crystal	symmetry	case	method	remark	result
α-cristobalite SiO2(101) with 4.9 single silanols per nm²	-	band of the bend of CH bonded to two C and Hf (the 4th highest in wavenumber of 5 such; 2 modes per cell) at the reacting site before the step O-Hf(C5H5)(OH)2* + H2O → O-Hf(OH)3* + CpH (earlier: HfCp(NMe2)3 binds at O-H and loses NMe2 as HNMe2, then H2O replaces the grafted group's NMe2 with OH, releasing HNMe2 (twice)), 1.6 nm² cell	r2SCAN+rVV10	such values missed their lab check in r2SCAN+rVV10	intensity-weighted band centre (harmonic) 915 cm-1; harmonic band position after H → D exchange 743 cm-1
hafnium oxide	Pca21, orthorhombic	H(i)–Sr(Hf), charge -3, C1 symmetry, local vibrational mode: the 2nd highest of 3	HSE06 at r2SCAN's lattice	-	harmonic frequency ω 1293 cm-1